DFT results

La2InBi4 in P-4m2, face: (0 0 1) by r2SCAN+rVV10 => surface energy of the lowest termination of (001) 0.40 J/m², work function of the lowest termination of (001) 4.66 eV
Rb2BaCl6 in P-1 by r2SCAN+rVV10 => depth of the self-trapped hole's level 2.16 eV, hole self-trapping energy 0.85 eV, hole hopping barrier 0.31 eV
Sc2Zn3Ga3 in Pmmm, Cl at an interstitial site by r²SCAN (remark: with one Zn atom pushed out of its site, with the framework broken) => binding energy of one added Cl atom 0.86 eV
brownmillerite Sr2In2O5(010) in Ima2 by band alignment in G0W0 (on r2SCAN's bands) (remark: about 1.2 eV less on a face of like energy) => electron affinity by G0W0 at the most stable face 3.98 eV